RbO3Cl (R3m), (11-20) surface, 6.1 Å film by DFT-PBEsol → conduction band minimum below the vacuum level 1.4 eV
In3GaP4 (Cm), (010) surface, 10.2 Å film by DFT-PBEsol → conduction band minimum below the vacuum level 3.9 eV
Hg₂GeO₄ (Fddd), 2D slab, 1-layer slab by PBE+D3(BJ) → conduction band minimum below the vacuum level 4.4 eV
InBAsP (Pmn2₁), (100) slab, thickness t = 5.5 Å by HSE06@PBE → conduction band minimum below the vacuum level 4.6 eV
Os₂P₂NCl (Pc), (010) slab, thickness t = 5.6 Å by DFT (LDA) → conduction band minimum below the vacuum level 4.9 eV
cuprite-type Ag₂O, (111) slab, thickness t = 11.1 Å by DFT-PBE → conduction band minimum below the vacuum level 4.7 eV
In₃Ga₃S₃TeSe₂, 2D slab by DFT-PBE (remark: doubtful) → conduction band minimum below the vacuum level 3.7 eV
KNaH2, (110) film, about 10 Å thick ({100} on the underlying cubic axes), with Rb for the outermost K by HSE06@PBE → conduction band minimum below the vacuum level 0.6 eV
K₃Cl₂Br (Immm), (001) slab, thickness t = 13.8 Å by DFT-PBE → conduction band minimum below the vacuum level 1.5 eV
GaAlP₂ (gallium aluminum phosphide) (P3m1), (112̄0) slab, thickness t = 5.8 Å by DFT-PBEsol → conduction band minimum below the vacuum level 4.7 eV
CaCdS₂O₈ (Amm2), (010) slab, thickness t = 3.5 Å by revPBE+D3 → conduction band minimum below the vacuum level 3.6 eV
ScSbSeTe₂ (R3m), 2D slab, 1-layer slab by DFT (LDA) (remark: doubtful) → conduction band minimum below the vacuum level 3.7 eV
zinc-blende SnGe, (110) slab, H-terminated 4.3 Å slab by DFT (r2SCAN) → conduction band minimum below the vacuum level 3.2 eV
cubic AlP, (110) slab, thickness t = 17.4 Å by PBE+D3(BJ) → conduction band minimum below the vacuum level 4.5 eV
monoclinic HfO2 (P21/c), (001) surface, 5.3 Å film by HSE06+D3(BJ) → conduction band minimum below the vacuum level 2.2 eV [experiment: HfO2 (phase not stated): electron affinity = 2.5 eV]
stishovite (SiO₂), (100) slab, thickness t = 6.3 Å by vdW-DF-cx → conduction band minimum below the vacuum level 4.1 eV [experiment: SiO2 (amorphous): electron affinity = 0.9 eV (298 K)]
4H-SnS₂, 2D slab, 1-layer slab by DFT (LDA) → conduction band minimum below the vacuum level 5.5 eV [experiment: SnS2 (P-3m1): electron affinity = 4.16 eV (single crystal, 300 K, slight surface contamination, possible band bending, XPS and IPES)]
Ga₂Al₂P₃As (Cm), (010) slab, thickness t = 7.8 Å by WC → conduction band minimum below the vacuum level 3.8 eV
K₂Pb₂Si₂O₇ (P3̄), (101̄0) slab, thickness t = 9.9 Å by DFT-PBEsol → conduction band minimum below the vacuum level 1.4 eV
chalcopyrite BeSnAs2 (I-42d), (110) surface, 7.9 Å film by DFT-PBEsol → conduction band minimum below the vacuum level 4.6 eV
YScN2 (P4/mmm), (110) surface, 21.3 Å film by DFT-PBE → conduction band minimum below the vacuum level 3.2 eV
CaCdI₄ (calcium cadmium iodide) (P2/m), 2D slab, 1-layer slab by PBE+D3(BJ) → conduction band minimum below the vacuum level 4.1 eV
In₆P₃SbAs₂ (P31m), (101̄0) slab, thickness t = 12.8 Å by DFT-PBEsol → conduction band minimum below the vacuum level 4.1 eV
In₄AlP₄As (R3m), (112̄0) slab, thickness t = 8.3 Å by DFT-PBEsol → conduction band minimum below the vacuum level 4.0 eV